Task: estimate the DFT (LDA) result for ZnSiN2 (space group R3m).
Answer: C33 402.0 GPa and C44 79.28 GPa

Q: What does DFT-PBEsol give for trigonal InAl2P3 (space group P3m1, trigonal) (on the lattice of InAl2As3)?
A: The C33 is 112.3 GPa and the C44 is 34.39 GPa.